Calculated properties

DFT-LDA run on trigonal Pb4C3Ge [P3m1] finished: mean density of states in a window of roughly ±0.2 eV centred on EF = 0.316 states/eV per atom
GGA-PBE run on rhombohedral MoTiC2 [R-3m], uniaxial strain ε = +2.4% along [0001] finished: cell volume per atom = 10.4 A^3/atom
rigid-ion Morse (force field) run on Mg3ZnO4 [Pm-3m], -1% biaxial strain in the (001) plane (remark: without LO-TO splitting) finished: top zone-centre optical mode = 670 cm⁻¹
AM05 run on orthorhombic Ti2LaKO6 [Amm2] finished: ΔHf = -3.15 eV atom⁻¹